Simulation summary

Compound, Space group, System, Method, Strain energy E_s [meV/atom], Average in-plane stress (tensile positive) [GPa]
Zr2HfGeO8, "I-4, no. 82", -1% biaxial strain in the (001) plane, MACE-MPA-0 (machine-learned potential), 3.212, -4.597